{"formula": "Pt2 S2 Se4 Sn1", "case": "two-dimensional (2D) nanosheet", "xc": "DFT-LDA", "ionization energy [eV]": 6.14}
{"formula": "C2 Nb1 Ta1", "sg": "P4/mmm, no. 123", "xc": "GGA-PBE", "density of states within about 0.2 eV of the Fermi level [states/eV per atom]": 0.337, "mean Fermi velocity [10⁵ m/s]": 8.639}